First-principles data

- monoclinic AlIn₃Pt₂Sc₂ (space group Cm): r²SCAN electron occupation of the 5p subshell per indium atom 2.4, centroid of the occupied In 5p PDOS (EF = 0) -3.25 eV, electron occupation of the 3p subshell per aluminum atom 2.3, centroid of the occupied Al 3p PDOS (EF = 0) -3.50 eV
- CaLaBi6 (space group P4/mmm): r2SCAN+rVV10 free-carrier plasma frequency 6.06 eV, √⟨v_F²⟩ 9.17 ×10⁵ m/s, ρ0 × λ 13.3 ×10⁻¹⁶ Ω m², lowest Drude plasma frequency 6.05 eV, maximum Drude plasma frequency 6.06 eV, electrical resistivity times electron mean free path (ρ·λ) for transport along the best axis 13.2 ×10⁻¹⁶ Ω m²
- monoclinic AgPtSb₆ (space group C2/m): r2SCAN+rVV10 ⟨V_Bader⟩(Pt) 23.9 Å3, ⟨V_Bader⟩(Ag) 20.9 Å3, ⟨V_Bader⟩(Sb) 29.0 Å3
- Zr5AuIn4 (space group P4/mmm): r²SCAN G-modulus 53.7 GPa, Young modulus 138 GPa, Poisson ratio 0.28, crystallographic density Dx 8.62 g/cm3, bulk modulus (K) 106 GPa, universal anisotropy index (5G_V/GR + KV/KR − 6) 0.71